Simulation summary

Calculations on V$_{2}$Ag$_{3}$Au$_{5}$ in Amm2 with r²SCAN yield an average nearest-neighbor distance around Ag (CN = 12) of 2.895 Å. Calculations on Pt$_{4}$CuAgGa$_{2}$ in Cmmm with r²SCAN yield an average nearest-neighbor distance around Ag (CN = 12) of 2.775 Å.